ZnCo$_{4}$S$_{5}$ [Cmc2$_{1}$, no. 36] by r2SCAN+rVV10 -> formation energy -0.55 eV/atom
Hg6PtCl4 [C2/m] by r2SCAN+rVV10 -> formation energy -0.49 eV/atom
AgAlS$_{2}$ (silver aluminum sulfide) [P3m1, no. 156] by r2SCAN -> formation energy -0.84 eV/atom
Ir$_{2}$Al$_{3}$Si [Cm, no. 8] by r2SCAN -> formation energy -0.76 eV/atom